DFT results

Within transition-state theory on optB88-vdW//r2SCAN+rVV10, the reaction O-H* + MoOF4 → O-MoF4(OH)* on methylated a-SiO₂ slab modeling SiOCH, bearing 2.8 Si-CH₃ groups and 1.4 OH groups per nm² (1.45 nm² cell, gas at 10 Pa) (remark: r2SCAN+rVV10 missed its lab check on sticking probabilities; a higher saddle may lie on the way; an unconfirmed saddle; one patch of a glass that a learned potential made; the slab may have a lower form; with estimated vibrations) is found to have a log10 of the rate constant of the reaction from the adsorbed state in s⁻¹ (250 °C) of -0.3.